Relaxed structures from a DFT study of S on Si's site next to Sb on Si's site in Si (Fd-3m)

They can include metastable forms and reference structures, such as a clean host or a free molecule. Learned potentials proposed many of the starting structures, and made any amorphous part.

A periodic cell (SSbSi254, net moment 1 μB), relaxed in r2SCAN:
256
Lattice="-10.8885 10.8885 10.8885 10.8885 -10.8885 10.8885 10.8885 10.8885 -10.8885" pbc="T T T"
Si 9.55 9.553 -9.506
Si 6.799 9.523 -6.8
Si 6.813 14.959 -6.804
S 11.704 8.984 -6.261
Si 16.309 5.465 -5.447
Si 8.147 8.155 -5.432
Si 8.186 13.588 -5.447
Si 5.449 16.325 -5.445
Si 13.615 8.057 -5.334
Si 10.777 10.893 -5.335
Si 14.966 4.084 -4.082
Si 6.788 6.798 -4.076
Si 6.805 12.245 -4.082
Si 12.23 6.733 -4.011
Si 9.454 9.509 -4.01
Si 8.165 5.444 -2.722
Si 13.611 5.4 -2.677
Si 5.434 8.169 -2.718
Si 10.876 8.155 -2.703
Si 2.719 10.89 -2.721
Si 8.121 10.889 -2.677
Si 5.444 13.61 -2.725
Si 14.972 1.36 -1.362
Si 6.805 4.084 -1.362
Si 4.076 6.81 -1.362
Si 14.966 6.805 -1.361
Si 12.244 9.523 -1.356
Si 9.526 12.245 -1.361
Si 4.081 12.251 -1.361
Si 4.085 17.683 -1.371
Si 12.244 4.053 -1.331
Si 9.519 6.798 -1.345
Si 6.774 9.523 -1.331
Si 1.359 14.98 -1.348
Si 2.742 2.775 -0.053
Si 16.331 0 0
Si 8.178 2.728 -0.006
Si 13.613 2.704 0.018
Si 19.051 2.724 -0.002
Si 10.89 5.44 0.009
Si 5.449 5.457 -0.006
Si 2.717 8.169 0.002
Si 8.161 8.169 0.01
Si -0.001 10.889 0.002
Si 5.425 10.891 0.018
Si 2.721 13.61 0
Si 5.445 16.33 -0.002
Si 0.002 16.354 0.024
Si 1.333 1.467 1.255
Si 14.97 -1.361 1.362
Si 6.824 1.369 1.353
Si 12.248 1.351 1.372
Si 17.688 1.364 1.359
Si 4.09 4.103 1.353
Si 9.531 4.085 1.368
Si 14.972 4.084 1.362
Si 1.356 6.807 1.36
Si 6.806 6.81 1.368
Si 12.251 6.806 1.365
Si 4.072 9.527 1.372
Si 9.527 9.53 1.365
Si 1.361 12.249 1.362
Si 6.805 12.251 1.362
Si -1.363 14.972 1.366
Si 4.085 14.967 1.359
Si 1.385 17.718 1.383
Si 16.33 -2.723 2.721
Si 8.173 0.002 2.72
Si 13.61 -0.005 2.727
Si 19.043 0.001 2.722
Si 0 2.739 2.706
Si 10.89 2.721 2.727
Si 16.331 2.722 2.723
Si 5.496 2.775 2.701
Si 13.611 5.444 2.724
Si 2.723 5.451 2.72
Si 8.185 5.464 2.725
Si -0.004 8.167 2.721
Si 5.442 8.169 2.727
Si 10.893 8.172 2.723
Si 2.716 10.889 2.727
Si 8.165 10.89 2.724
Si -0.002 13.609 2.721
Si 5.443 13.61 2.723
Si 2.722 16.322 2.722
Si -0.111 18.946 2.719
Sb 2.644 -0.078 2.799
Si 4.062 -4.06 4.058
Si 9.524 -4.083 4.082
Si 14.967 -4.083 4.081
Si 6.807 -1.356 4.079
Si 12.246 -1.361 4.083
Si -1.339 1.34 4.058
Si 9.528 1.363 4.088
Si 14.97 1.36 4.083
Si 4.189 1.467 4.111
Si 1.365 4.086 4.079
Si 6.835 4.113 4.087
Si 12.25 4.084 4.086
Si -1.361 6.803 4.082
Si 4.084 6.807 4.088
Si 9.539 6.818 4.087
Si -4.084 9.525 4.082
Si 1.361 9.525 4.083
Si 6.805 9.529 4.086
Si -1.361 12.246 4.081
Si 4.081 12.249 4.083
Si 1.356 14.967 4.088
Si 6.792 14.98 4.085
Si -1.435 17.621 4.102
Si 10.885 -5.442 5.442
Si 8.164 -2.719 5.442
Si 13.609 -2.716 5.439
Si 5.46 0.016 5.444
Si 10.888 0.002 5.448
Si 16.33 0.001 5.445
Si 2.737 2.739 5.444
Si 8.17 2.727 5.449
Si 13.61 2.72 5.444
Si 0.002 5.442 5.442
Si 5.448 5.449 5.449
Si 10.89 5.447 5.447
Si -2.721 8.164 5.442
Si 2.723 8.167 5.448
Si 8.168 8.169 5.447
Si 13.611 8.163 5.444
Si 0.005 10.888 5.439
Si 5.441 10.889 5.444
Si 10.884 10.89 5.444
Si -2.727 13.601 5.442
Si 2.722 13.609 5.445
Si 8.158 13.616 5.443
Si -0.012 16.314 5.456
Si 9.521 -6.801 6.802
Si 6.794 -4.076 6.799
Si 12.245 -4.071 6.793
Si 9.524 -1.359 6.805
Si 14.967 -1.359 6.805
Si 4.061 -1.336 6.782
Si 1.385 1.34 6.782
Si 6.815 1.364 6.817
Si 12.247 1.366 6.81
Si -1.355 4.073 6.799
Si 4.085 4.093 6.817
Si 9.53 4.088 6.811
Si 14.97 4.08 6.804
Si -4.08 6.8 6.802
Si 1.362 6.803 6.805
Si 6.809 6.809 6.811
Si 12.251 6.806 6.808
Si -6.804 9.523 6.804
Si -1.35 9.524 6.793
Si 4.087 9.526 6.81
Si 9.527 9.529 6.808
Si -4.083 12.243 6.801
Si 1.362 12.246 6.805
Si 6.801 12.249 6.804
Si -1.369 14.956 6.813
Si 13.607 -5.425 8.147
Si 5.42 -2.719 8.146
Si 0.002 2.699 8.146
Si -2.703 10.886 8.147
Si 10.883 -8.161 8.162
Si 8.158 -5.439 8.162
Si 10.885 -2.719 8.164
Si 2.722 0.001 8.177
Si 8.169 -0.001 8.173
Si 5.445 2.724 8.17
Si 10.889 2.728 8.175
Si -2.718 5.436 8.162
Si 2.72 5.448 8.173
Si 8.17 5.449 8.174
Si 13.609 5.438 8.163
Si -5.44 8.162 8.162
Si 0.002 8.164 8.164
Si 5.449 8.167 8.175
Si 10.89 8.169 8.169
Si 2.723 10.887 8.167
Si 8.159 10.887 8.163
Si -5.439 13.617 8.154
Si 0.001 13.601 8.171
Si 5.443 13.612 8.163
Si 6.8 -6.803 9.525
Si 12.245 -6.775 9.497
Si 9.521 -4.08 9.523
Si 6.792 -1.362 9.52
Si 12.246 -1.36 9.527
Si 4.085 1.364 9.532
Si 9.528 1.361 9.531
Si -4.082 4.079 9.525
Si 1.359 4.07 9.519
Si 6.807 4.086 9.531
Si -1.358 6.8 9.523
Si 4.082 6.807 9.531
Si 9.533 6.812 9.538
Si -9.524 9.532 9.525
Si -4.054 9.524 9.497
Si 1.361 9.525 9.527
Si 6.813 9.526 9.54
Si -1.358 12.243 9.526
Si -6.798 12.257 9.508
Si 9.515 12.253 9.517
Si -5.392 10.91 10.835
Si 10.888 -10.872 10.872
Si 5.443 -5.441 10.888
Si 10.883 -5.44 10.884
Si 2.722 -2.723 10.891
Si 8.158 -2.721 10.883
Si -0.002 0.001 10.891
Si 5.443 0 10.889
Si -2.719 2.722 10.888
Si 2.721 2.722 10.889
Si 8.169 2.723 10.889
Si 0 5.436 10.883
Si 5.444 5.448 10.889
Si -8.151 8.167 10.872
Si -2.718 8.162 10.884
Si 2.721 8.167 10.891
Si 8.186 8.17 10.912
Si 0.001 10.884 10.89
Si -6.699 9.5 12.143
Si 9.515 -6.795 12.247
Si 9.522 -1.362 12.246
Si 6.805 1.36 12.249
Si 4.081 4.084 12.249
Si -4.074 6.794 12.247
Si 1.359 6.801 12.245
Si -1.36 9.523 12.248
Si 6.801 -4.081 12.25
Si 4.081 -1.361 12.251
Si 1.361 1.36 12.251
Si -1.36 4.08 12.25
Si 6.805 6.805 12.254
Si 8.159 -5.441 13.612
Si 5.441 -2.722 13.611
Si 2.716 -0.005 13.611
Si 8.165 -0.002 13.609
Si -0.001 2.72 13.611
Si 5.425 2.704 13.608
Si -2.72 5.438 13.612
Si 2.719 5.444 13.609
Si 8.121 5.4 13.61
Si -5.428 8.167 13.595
Si 0 8.163 13.609
Si 4.086 -4.087 14.973
Si 1.36 -1.361 14.975
Si -1.366 1.365 14.973
Si 4.072 1.35 14.973
Si 1.358 4.084 14.971
Si 6.774 4.053 14.977
Si 5.442 -0.004 16.331
Si 2.717 2.721 16.331
Si 5.434 5.44 16.331
Si 1.356 1.363 17.692
Si 4.076 4.085 17.69
Si 2.723 0.002 19.048
